Computed values

crystal & symmetry & system & method & density of states within about 0.4 eV of the Fermi level [states/eV per atom] \\
\hline
WTiSn2S8 & C2/m, monoclinic & - & HSE12s & 0.320 \\
Ca2Ru3CoGe4 & P-4m2, tetragonal & - & HSE06 & 0.342 \\
AgAuSn & F-43m, cubic & neutral vacancy on the Ag sublattice (V_Ag), cell size N_atoms = 24 & r2SCAN+SOC & 0.389 \\
1T-TiSe2 & P-3m1 & Ir substituting for Ti, 1 in 9 & optB88-vdW & 0.274 \\